Computed values

According to DFT (PBE), the point defect Cr_Ir in rutile iridium(IV) oxide (substituted fraction x = 1/8) (remark: doubtful: it includes the strain energy of another functional's geometry) has an energy of substitution of -3.5 eV.
According to DFT (PBEsol), an Al2CuNiPt(11-20) slab [P3m1] (4.1 Å thin film) has a N(E) within ~0.2 eV of EF of 0.497 states/eV per atom.
At the DFT-LDA level, a 2D sheet of Ge2SSe [Pmc2_1] (3-layer stack) (remark: doubtful) shows a me* of 0.38 m_0.
According to DFT (PBE), Al2BP3 [Pm] has a volume of 18 Å3/atom.